Simulation summary

Formula  Space group  Case  Method  Remark  Result
BiMg4Pd  C2/c  (001) face, film 7.9 angstroms in thickness  r²SCAN+SOC  doubtful: it includes the strain energy of another functional's geometry  surface energy 0.8 J/m²
Pb2CdSe2Te  P-3m1  -  HSE06  -  cell parameter a 4.328 Å; c-axis lattice parameter 10.61 Å; calculated density 7.837 g cm⁻³; mean NN distance 3.017 Å; shortest nearest-neighbor distance 2.912 Å
Hf3Ni2Ta  Fmm2  neutral nickel-on-hafnium antisite defect (next to 7 Hf, 4 Ni and 4 Ta), supercell size: 36 atoms  MS1  -  DOS within ~0.4 eV of EF 0.965 states/eV per atom
Ge3S2SnTe2  Cm  -  r2SCAN  -  calculated band gap Eg 0.3 eV
ScIrCoB2  I-4m2  -  PBEsol  -  DOS within ~0.4 eV of EF 0.499 states/eV per atom
Cu2InMg  P63/mmc  -  mBEEF  doubtful: it includes the strain energy of another functional's geometry  E_f -0.2 eV per atom
AlAs5Ga2In2  I-4m2  -  PBEsol  -  G_VRH 34.32 GPa; polycrystalline Young's modulus (Hill) 87.28 GPa; elastic stiffness coefficient c11 116.4 GPa; elastic stiffness coefficient c12 26.23 GPa; elastic stiffness coefficient c13 48.23 GPa
CCoRh2Sc  P4/mmm  -  vdW-DF3-opt2  -  DOS within ~0.4 eV of EF 0.410 states/eV per atom
CaO6S2  -  scandium-on-calcium substitution in a sheet, 1/4 substitution  HSE06  -  energy of substitution 1.9 eV
BaIn2Te4  P4/nbm  -  HSE06  -  calculated band gap Eg 1.6 eV
La3NiSn  P63/mmc  (10-10) face, film 12.8 angstroms in thickness  r2SCAN  -  DOS within ~0.2 eV of EF 1.014 states/eV per atom
HfPd6Ta  P63/mmc  neutral palladium-on-tantalum antisite defect, supercell size: 48 atoms  r²SCAN+D3(BJ)-ATM  -  DOS within ~0.4 eV of EF 0.261 states/eV per atom
Al4PdY5  P4/mmm  (110) face, film 10.0 angstroms in thickness  HSE06  -  calculated band gap Eg 0.0 eV
Ga8AsSb7  Amm2  neutral As-on-Sb antisite (site 3 of 4), 32-atom cell, from the pure elements  LDA  doubtful: it includes the strain energy of another functional's geometry  formation energy -0.1 eV
FePtRh2  I-4m2  (100) face, film 5.7 angstroms in thickness  r2SCAN  -  mean NN distance 2.627 Å; vertical distance between the film's topmost and bottommost nuclei 3.765 Å; shortest nearest-neighbor distance 2.587 Å
Ag8Au  I4/mmm  (110) face, film 6.1 angstroms in thickness  r2SCAN  -  surface energy 1.1 J/m²